Calculated properties

With DFT-r2SCAN, we obtain for the 14 non-hydroxyl O atoms (those within 4 Å of the defect) at interstitial H (charge +1; as a hydroxyl; nearest metals In at 2.6 Å, Zn at 2.7 Å, In at 2.7 Å, Ga at 2.7 Å and In at 2.8 Å) in amorphous In-Ga-Zn oxide (In:Ga:Zn = 3:1:1) (remark: not checked against measurements; a learned potential made the glass; without the cell's charged background, about 0.2 eV higher per unit of positive charge) a mean initial-state O 1s binding-energy shift (relative to the same atoms without the defect) of 0.12 eV.

Calculations on the 16 O atoms (those within 4 Å of the defect) at an O vacancy holding one H (charge -1; as H on metal; the missing O was bonded to 3 Ga; nearest metals Ga at 1.6 Å, Ga at 1.6 Å, Ga at 2.1 Å, Ga at 3.3 Å and Ga at 3.4 Å) in am-Ga$_2$O$_3$ with DFT-r2SCAN (remark: not checked against measurements; a learned potential made the glass; metals trap two of the electrons, and in HSE06 such forms are almost never as stable as charge +1; without the cell's charged background, about 0.2 eV higher per unit of positive charge) yield a mean initial-state O 1s binding-energy shift (relative to the same atoms without the defect) of -0.13 eV.

Calculations on the 12 O atoms (those within 4 Å of the defect) at an O vacancy holding one H (charge -1; as H on metal; the missing O was bonded to 2 Ga and 1 Zn; nearest metals Ga at 1.9 Å, Zn at 2.5 Å, Ga at 2.9 Å, Ga at 3.1 Å and In at 3.6 Å) in am-InGaZnO$_4$ with DFT-r2SCAN (remark: not checked against measurements; a learned potential made the glass; metals trap two of the electrons, and in HSE06 such forms are almost never as stable as charge +1; includes a lasting rearrangement of the glass; without the cell's charged background, about 0.2 eV higher per unit of positive charge) yield a mean initial-state O 1s binding-energy shift (relative to the same atoms without the defect) of -0.01 eV.

With DFT-r2SCAN, we obtain for the 12 non-hydroxyl O atoms (those within 4 Å of the defect) at interstitial H (charge +1; as a hydroxyl; nearest metals Ga at 2.4 Å, Zn at 2.5 Å, Zn at 2.6 Å, Zn at 3.1 Å and Ga at 3.2 Å) in amorphous indium gallium zinc oxide with an atomic ratio of In:Ga:Zn = 5:1:3 (remark: not checked against measurements; a learned potential made the glass; includes a lasting rearrangement of the glass; without the cell's charged background, about 0.2 eV higher per unit of positive charge) a mean initial-state O 1s binding-energy shift (relative to the same atoms without the defect) of -0.01 eV.

Calculations on the model's 2 O atoms bonded to three Al and one Ga in the amorphous Al2O3 in a stack of all-amorphous Al$_2$O$_3$-on-InGaZnO$_4$ stack with PBEsol on HSE06 geometries (remark: atoms' shifts narrowly missed their lab check; one small model of the interface; the band offset between the layers probably has the wrong sign) yield a mean initial-state O 1s binding-energy shift (relative to the mean line inside the amorphous InGaZnO4) of 0.29 eV, a lowest initial-state O 1s binding-energy shift (relative to the mean line inside the amorphous InGaZnO4) of 0.05 eV and a highest initial-state O 1s binding-energy shift (relative to the mean line inside the amorphous InGaZnO4) of 0.53 eV.

Calculations on the 12 non-hydroxyl O atoms (those within 4 Å of the defect) at interstitial H (charge -1; as a hydroxyl; nearest metals Ga at 2.3 Å, In at 2.4 Å, In at 2.6 Å, Zn at 2.7 Å and In at 2.9 Å) in amorphous indium gallium zinc oxide with an atomic ratio of In:Ga:Zn = 2:1:2 with DFT-r2SCAN (remark: not checked against measurements; a learned potential made the glass; metals trap two of the electrons, and in HSE06 such forms are almost never as stable as charge +1; without the cell's charged background, about 0.2 eV higher per unit of positive charge) yield a mean initial-state O 1s binding-energy shift (relative to the same atoms without the defect) of -0.17 eV.

With PBEsol on HSE06 geometries, we obtain for the model's 4 O atoms bonded to two Hf in the amorphous HfO2 in a stack of HfO2 on In-terminated InAs(001) (remark: atoms' shifts narrowly missed their lab check; one small model of the interface) a mean initial-state O 1s binding-energy shift (relative to the mean line inside the amorphous HfO2) of -0.47 eV, a lowest initial-state O 1s binding-energy shift (relative to the mean line inside the amorphous HfO2) of -0.65 eV and a highest initial-state O 1s binding-energy shift (relative to the mean line inside the amorphous HfO2) of -0.32 eV.

Calculations on the 11 O atoms (those within 4 Å of the defect) at an O vacancy (charge 0; the missing O was bonded to 1 In and 2 Zn; nearest metals In at 1.7 Å, Zn at 1.7 Å, Zn at 2.6 Å, In at 3.5 Å and In at 3.6 Å) in In-Zn-O in the amorphous phase (In:Zn at. ratio 5:1) with DFT-r2SCAN (remark: not checked against measurements; a learned potential made the glass) yield a mean initial-state O 1s binding-energy shift (relative to the same atoms without the defect) of 0.00 eV.

With DFT-r2SCAN, we obtain for the 14 O atoms (those within 4 Å of the defect) at an O vacancy (charge 0; the missing O was bonded to 1 Ga and 2 Zn; nearest metals Zn at 1.4 Å, Ga at 1.5 Å, Zn at 2.2 Å, Ga at 3.2 Å and Ga at 3.5 Å) in Ga-Zn-O in the amorphous phase (Ga:Zn at. ratio 1:2) (remark: not checked against measurements; a learned potential made the glass) a mean initial-state O 1s binding-energy shift (relative to the same atoms without the defect) of -0.02 eV.

With DFT-r2SCAN, we obtain for the 12 O atoms (those within 4 Å of the defect) at interstitial H (charge -1; as H on metal; nearest metals Zn at 1.7 Å, Zn at 1.7 Å, In at 3.0 Å, In at 3.2 Å and Ga at 3.3 Å) in amorphous In-Ga-Zn oxide (In:Ga:Zn = 3:1:2) (remark: not checked against measurements; a learned potential made the glass; the structure isn't a minimum in HSE06; usually not the lowest form at this charge; includes a lasting rearrangement of the glass; without the cell's charged background, about 0.2 eV higher per unit of positive charge) a mean initial-state O 1s binding-energy shift (relative to the same atoms without the defect) of -0.15 eV.

Calculations on the 13 O atoms (those within 4 Å of the defect) at an O vacancy holding one H (charge -1; as H on metal; the missing O was bonded to 3 Ga and 1 Zn; nearest metals Ga at 2.0 Å, Ga at 2.2 Å, Ga at 2.4 Å, Zn at 2.4 Å and Ga at 3.0 Å) in amorphous indium gallium zinc oxide with an atomic ratio of In:Ga:Zn = 1:3:2 with DFT-r2SCAN (remark: not checked against measurements; a learned potential made the glass; it may ionize in a larger cell; metals trap two of the electrons, and in HSE06 such forms are almost never as stable as charge +1; includes a lasting rearrangement of the glass; without the cell's charged background, about 0.2 eV higher per unit of positive charge) yield a mean initial-state O 1s binding-energy shift (relative to the same atoms without the defect) of -0.04 eV.

Calculations on the model's 2 O atoms bonded to three Hf and one Si in the amorphous HfO2 in a stack of HfO$_2$/SiO$_2$/Si(001) with PBEsol on HSE06 geometries (remark: atoms' shifts narrowly missed their lab check; one small model of the interface; includes this model's interface dipole) yield a mean initial-state O 1s binding-energy shift (relative to the mean line inside the amorphous SiO2 on the channel's upper face) of 0.60 eV, a lowest initial-state O 1s binding-energy shift (relative to the mean line inside the amorphous SiO2 on the channel's upper face) of 0.59 eV and a highest initial-state O 1s binding-energy shift (relative to the mean line inside the amorphous SiO2 on the channel's upper face) of 0.60 eV.

With DFT-r2SCAN, we obtain for the 12 non-hydroxyl O atoms (those within 4 Å of the defect) at interstitial H (charge -1; as a hydroxyl; nearest metals Zn at 2.6 Å, In at 2.6 Å, In at 2.7 Å, Ga at 2.8 Å and Ga at 3.1 Å) in amorphous indium gallium zinc oxide with an atomic ratio of In:Ga:Zn = 4:2:3 (remark: not checked against measurements; a learned potential made the glass; it may ionize in a larger cell; metals trap two of the electrons, and in HSE06 such forms are almost never as stable as charge +1; without the cell's charged background, about 0.2 eV higher per unit of positive charge) a mean initial-state O 1s binding-energy shift (relative to the same atoms without the defect) of -0.01 eV.

Calculations on the model's 5 O atoms bonded to one Ge and one Hf in the amorphous HfO2 in a stack of HfO$_2$ on (001) germanium with PBEsol on HSE06 geometries (remark: atoms' shifts narrowly missed their lab check; one small model of the interface) yield a mean initial-state O 1s binding-energy shift (relative to the mean line inside the amorphous HfO2) of 0.46 eV, a lowest initial-state O 1s binding-energy shift (relative to the mean line inside the amorphous HfO2) of 0.23 eV and a highest initial-state O 1s binding-energy shift (relative to the mean line inside the amorphous HfO2) of 0.72 eV.

With PBEsol on r²SCAN geometries, we obtain for the model's 3 O atoms bonded to one Hf and one Ti in the amorphous HfO2 in a stack of amorphous HfO2 between TiN(001) electrodes with 5.2 more O per nm² (remark: atoms' shifts narrowly missed their lab check; one small model of the interface; the stack has a lower, rebuilt form; the shift's zero is unsure by a few tenths of an eV) a mean initial-state O 1s binding-energy shift (relative to the mean line 3 to 5.5 Å from the metal in the amorphous HfO2) of 0.18 eV, a lowest initial-state O 1s binding-energy shift (relative to the mean line 3 to 5.5 Å from the metal in the amorphous HfO2) of 0.11 eV and a highest initial-state O 1s binding-energy shift (relative to the mean line 3 to 5.5 Å from the metal in the amorphous HfO2) of 0.23 eV.

Calculations on the model's 3 O atoms bonded to one Hf and one Si in the amorphous HfO2 in a stack of HfO$_2$/SiO$_2$ on strained Si$_{0.75}$Ge$_{0.25}$(001) with the in-plane lattice constant of Si with PBEsol on HSE06 geometries (remark: atoms' shifts narrowly missed their lab check; one small model of the interface; the alloy is an ordered stand-in; includes this model's interface dipole) yield a mean initial-state O 1s binding-energy shift (relative to the mean line inside the amorphous SiO2 on the channel's upper face) of -0.54 eV, a lowest initial-state O 1s binding-energy shift (relative to the mean line inside the amorphous SiO2 on the channel's upper face) of -1.09 eV and a highest initial-state O 1s binding-energy shift (relative to the mean line inside the amorphous SiO2 on the channel's upper face) of -0.11 eV.

With DFT-r2SCAN, we obtain for the 10 non-hydroxyl O atoms (those within 4 Å of the defect) at interstitial H (charge +1; as a hydroxyl; nearest metals In at 2.6 Å, Ga at 2.6 Å, In at 2.7 Å, Ga at 2.7 Å and Ga at 3.0 Å) in amorphous indium gallium zinc oxide with an atomic ratio of In:Ga:Zn = 2:2:1 (remark: not checked against measurements; a learned potential made the glass; without the cell's charged background, about 0.2 eV higher per unit of positive charge) a mean initial-state O 1s binding-energy shift (relative to the same atoms without the defect) of 0.20 eV.

Calculations on the 12 O atoms (those within 4 Å of the defect) at an O vacancy holding one H (charge +1; as H on metal; the missing O was bonded to 3 In and 1 Ga; nearest metals In at 1.9 Å, In at 2.2 Å, In at 2.6 Å, Ga at 2.7 Å and In at 3.8 Å) in amorphous indium gallium zinc oxide with an atomic ratio of In:Ga:Zn = 3:2:1 with DFT-r2SCAN (remark: not checked against measurements; a learned potential made the glass; without the cell's charged background, about 0.2 eV higher per unit of positive charge) yield a mean initial-state O 1s binding-energy shift (relative to the same atoms without the defect) of 0.01 eV.

Calculations on the model's 57 O atoms bonded to three Al in the amorphous Al2O3 in a stack of o-phase Hf$_{0.5}$Zr$_{0.5}$O$_2$(100) on an amorphous Al$_2$O$_3$ layer with PBEsol on HSE06 geometries (remark: atoms' shifts narrowly missed their lab check; one small model of the interface; the alloy is an ordered stand-in; includes this model's interface dipole) yield a mean initial-state O 1s binding-energy shift (relative to the mean line inside the orthorhombic Hf0.5Zr0.5O2) of -0.25 eV, a lowest initial-state O 1s binding-energy shift (relative to the mean line inside the orthorhombic Hf0.5Zr0.5O2) of -1.08 eV and a highest initial-state O 1s binding-energy shift (relative to the mean line inside the orthorhombic Hf0.5Zr0.5O2) of 0.64 eV.

Calculations on the 13 non-hydroxyl O atoms (those within 4 Å of the defect) at interstitial H (charge +1; as a hydroxyl; nearest metals In at 2.5 Å, In at 2.7 Å, Ga at 3.0 Å, In at 3.2 Å and In at 3.3 Å) in amorphous indium gallium zinc oxide with an atomic ratio of In:Ga:Zn = 1:4:1 with DFT-r2SCAN (remark: not checked against measurements; a learned potential made the glass; without the cell's charged background, about 0.2 eV higher per unit of positive charge) yield a mean initial-state O 1s binding-energy shift (relative to the same atoms without the defect) of 0.15 eV.

With DFT-r2SCAN, we obtain for the 84 O atoms in amorphous indium gallium zinc oxide with an atomic ratio of In:Ga:Zn = 1:1:4 (defect-free, melt-quenched sample 2) (remark: not checked against measurements; a learned potential made the glass) a mean initial-state O 1s binding-energy shift (of the 3 bonded to 3 In and 1 Zn, relative to the mean of all) of -0.19 eV, a mean initial-state O 1s binding-energy shift (of the 4 bonded to 1 In, 1 Ga and 1 Zn, relative to the mean of all) of -0.18 eV, a mean initial-state O 1s binding-energy shift (of the 9 bonded to 1 In, 1 Ga and 2 Zn, relative to the mean of all) of -0.02 eV, a mean initial-state O 1s binding-energy shift (of the 17 bonded to 1 In and 3 Zn, relative to the mean of all) of 0.00 eV, a mean initial-state O 1s binding-energy shift (of the 5 bonded to 3 Zn, relative to the mean of all) of -0.44 eV and a mean initial-state O 1s binding-energy shift (of the 11 bonded to 4 Zn, relative to the mean of all) of -0.04 eV.

With DFT-r2SCAN, we obtain for the 11 non-hydroxyl O atoms (those within 4 Å of the defect) at interstitial H (charge -1; as a hydroxyl; nearest metals Zn at 2.5 Å, Zn at 2.6 Å, In at 2.6 Å, In at 2.6 Å and In at 2.8 Å) in amorphous In-Zn oxide (In:Zn = 2:1) (remark: not checked against measurements; a learned potential made the glass; it may ionize in a larger cell; metals trap two of the electrons, and in HSE06 such forms are almost never as stable as charge +1; includes a lasting rearrangement of the glass; without the cell's charged background, about 0.2 eV higher per unit of positive charge) a mean initial-state O 1s binding-energy shift (relative to the same atoms without the defect) of -0.18 eV.

With DFT-r2SCAN, we obtain for the 14 O atoms (those within 4 Å of the defect) at an O vacancy (charge +2; the missing O was bonded to 1 In and 3 Zn; nearest metals Zn at 2.0 Å, Zn at 2.3 Å, In at 2.6 Å, Zn at 2.7 Å and Zn at 3.3 Å) in In-Zn-O in the amorphous phase (In:Zn at. ratio 1:3) (remark: not checked against measurements; a learned potential made the glass; without the cell's charged background, about 0.2 eV higher per unit of positive charge) a mean initial-state O 1s binding-energy shift (relative to the same atoms without the defect) of 0.15 eV.

Calculations on the 10 O atoms (those within 4 Å of the defect) at an O vacancy (charge +2; the missing O was bonded to 2 In and 1 Ga; nearest metals In at 2.2 Å, Ga at 2.5 Å, In at 2.5 Å, Zn at 3.4 Å and In at 3.9 Å) in amorphous indium gallium zinc oxide with an atomic ratio of In:Ga:Zn = 1:1:2 with DFT-r2SCAN (remark: not checked against measurements; a learned potential made the glass; includes a lasting rearrangement of the glass; without the cell's charged background, about 0.2 eV higher per unit of positive charge) yield a mean initial-state O 1s binding-energy shift (relative to the same atoms without the defect) of 0.13 eV.

Calculations on the model's 2 O atoms bonded to two Si and one Zr in the amorphous SiO2 in a stack of all-amorphous Hf$_{0.5}$Zr$_{0.5}$O$_2$-on-SiO$_2$ stack with PBEsol on HSE06 geometries (remark: atoms' shifts narrowly missed their lab check; one small model of the interface; includes this model's interface dipole) yield a mean initial-state O 1s binding-energy shift (relative to the mean line inside the amorphous Hf0.5Zr0.5O2) of 0.98 eV, a lowest initial-state O 1s binding-energy shift (relative to the mean line inside the amorphous Hf0.5Zr0.5O2) of 0.84 eV and a highest initial-state O 1s binding-energy shift (relative to the mean line inside the amorphous Hf0.5Zr0.5O2) of 1.12 eV.

With DFT-r2SCAN, we obtain for the 20 O atoms (those within 4 Å of the defect) at an O vacancy holding two H (charge 0; as two H on metals; the missing O was bonded to 2 In and 1 Ga; nearest metals Ga at 1.8 Å, In at 2.1 Å, Zn at 3.0 Å, In at 3.2 Å and Zn at 3.4 Å) in amorphous indium gallium zinc oxide with an atomic ratio of In:Ga:Zn = 5:1:6 (remark: not checked against measurements; a learned potential made the glass; includes a lasting rearrangement of the glass) a mean initial-state O 1s binding-energy shift (relative to the same atoms without the defect) of -0.21 eV.

With DFT-r2SCAN, we obtain for the 14 O atoms (those within 4 Å of the defect) at an O vacancy (charge 0; the missing O was bonded to 1 In and 2 Ga; nearest metals In at 1.6 Å, Ga at 1.7 Å, Ga at 2.1 Å, Ga at 3.5 Å and Ga at 3.7 Å) in amorphous In-Ga-Zn oxide (In:Ga:Zn = 1:2:1) (remark: not checked against measurements; a learned potential made the glass) a mean initial-state O 1s binding-energy shift (relative to the same atoms without the defect) of -0.17 eV.

With DFT-r2SCAN, we obtain for the 13 O atoms (those within 4 Å of the defect) at interstitial H (charge -1; as H on metal; nearest metals In at 1.8 Å, Ga at 2.3 Å, Ga at 2.9 Å, In at 3.0 Å and Ga at 3.2 Å) in In-Ga-O in the amorphous phase (In:Ga at. ratio 1:1) (remark: not checked against measurements; a learned potential made the glass; usually not the lowest form at this charge; without the cell's charged background, about 0.2 eV higher per unit of positive charge) a mean initial-state O 1s binding-energy shift (relative to the same atoms without the defect) of -0.20 eV.

With DFT-r2SCAN, we obtain for the 13 non-hydroxyl O atoms (those within 4 Å of the defect) at interstitial H (charge -1; as a hydroxyl; nearest metals Ga at 2.4 Å, Zn at 2.4 Å, Ga at 2.7 Å, Ga at 2.9 Å and Ga at 2.9 Å) in Ga-Zn-O in the amorphous phase (Ga:Zn at. ratio 2:1) (remark: not checked against measurements; a learned potential made the glass; metals trap two of the electrons, and in HSE06 such forms are almost never as stable as charge +1; includes a lasting rearrangement of the glass; without the cell's charged background, about 0.2 eV higher per unit of positive charge) a mean initial-state O 1s binding-energy shift (relative to the same atoms without the defect) of 0.04 eV.

With DFT-r2SCAN, we obtain for the 12 O atoms (those within 4 Å of the defect) at an O vacancy (charge +2; the missing O was bonded to 1 In and 2 Zn; nearest metals Zn at 2.2 Å, Zn at 2.3 Å, In at 2.4 Å, Zn at 3.1 Å and In at 3.1 Å) in amorphous indium gallium zinc oxide with an atomic ratio of In:Ga:Zn = 2:1:3 (remark: not checked against measurements; a learned potential made the glass; without the cell's charged background, about 0.2 eV higher per unit of positive charge) a mean initial-state O 1s binding-energy shift (relative to the same atoms without the defect) of 0.23 eV.

With PBEsol on r²SCAN geometries, we obtain for the model's 20 O atoms bonded to two Hf and one Ta in the monoclinic HfO2(001) in a stack of monoclinic HfO$_2$(001) sandwiched between TaN(001) electrodes (remark: atoms' shifts narrowly missed their lab check; one small model of the interface; the stack has a lower, rebuilt form; the shift's zero is unsure by a few tenths of an eV) a mean initial-state O 1s binding-energy shift (relative to the mean line 3 to 5.5 Å from the metal in the monoclinic HfO2(001)) of -0.22 eV, a lowest initial-state O 1s binding-energy shift (relative to the mean line 3 to 5.5 Å from the metal in the monoclinic HfO2(001)) of -0.57 eV and a highest initial-state O 1s binding-energy shift (relative to the mean line 3 to 5.5 Å from the metal in the monoclinic HfO2(001)) of 0.10 eV.

Calculations on the model's 5 O atoms bonded to one Al, one Ga and one In in the amorphous In3GaZn2O8 in a stack of all-amorphous Al$_2$O$_3$-on-In$_3$GaZn$_2$O$_8$ stack with PBEsol on HSE06 geometries (remark: atoms' shifts narrowly missed their lab check; one small model of the interface) yield a mean initial-state O 1s binding-energy shift (relative to the mean line inside the amorphous In3GaZn2O8) of -0.20 eV, a lowest initial-state O 1s binding-energy shift (relative to the mean line inside the amorphous In3GaZn2O8) of -0.46 eV and a highest initial-state O 1s binding-energy shift (relative to the mean line inside the amorphous In3GaZn2O8) of 0.10 eV.